Simulation summary

Within transition-state theory on r2SCAN+rVV10, H2O adsorbed on a full inhibitor layer of iodoethane (bound by EtI → C2H5* + I*; 1.7 per nm²) on amorphous HfO₂ with 6.7×10¹⁴ OH/cm² (1.19 nm² cell) (remark: this method missed its lab check on layers' densities and losses; one patch of a glass that a learned potential made) is found to have a Arrhenius activation energy of molecular desorption (250 °C) of 0.77 eV, a log10 of the prefactor of molecular desorption in s⁻¹ (250 °C) of 16.2, a log10 of the rate constant of molecular desorption in s⁻¹ (150 °C) of 6.9, a log10 of the rate constant of molecular desorption in s⁻¹ (250 °C) of 8.7, a log10 of the rate constant of molecular desorption in s⁻¹ (350 °C) of 9.9 and a log10 of the rate constant of molecular desorption in s⁻¹ (450 °C) of 10.7.
Within transition-state theory on optB88-vdW//r2SCAN+rVV10, MoF6 adsorbed on a full inhibitor layer of (dimethylamino)trimethylsilane (bound by SiMe3(NMe2) → SiC5H14N* + ½ H2; 2.0 per nm²) on bare W(110) (1.48 nm² cell) (remark: not checked against measurements; with estimated vibrations) is found to have a Arrhenius activation energy of molecular desorption (400 °C) of 2.01 eV, a log10 of the rate constant of molecular desorption in s⁻¹ (250 °C) of -2.8, a log10 of the rate constant of molecular desorption in s⁻¹ (400 °C) of 1.5 and a log10 of the rate constant of molecular desorption in s⁻¹ (550 °C) of 4.3.
Within transition-state theory on ωB97M-V//r2SCAN+rVV10, dicarbonyl(cyclopentadienyl)cobalt adsorbed on a full inhibitor layer of bis(dimethylamino)dimethylsilane (bound by SiMe2(NMe2)2 + H* → SiC4H12N* + C2H7N; 2.1 per nm²), less one molecule per cell, on amorphous SiO₂ with 4.1×10¹⁴ OH/cm² (1.45 nm² cell) (remark: not checked against measurements; one patch of a glass that a learned potential made; the reference layer relaxed to a lower form; the slab has a lower form; with estimated vibrations) is found to have a Arrhenius activation energy of molecular desorption (250 °C) of 0.61 eV, a log10 of the rate constant of molecular desorption in s⁻¹ (150 °C) of 9.9, a log10 of the rate constant of molecular desorption in s⁻¹ (250 °C) of 11.4 and a log10 of the rate constant of molecular desorption in s⁻¹ (350 °C) of 12.3.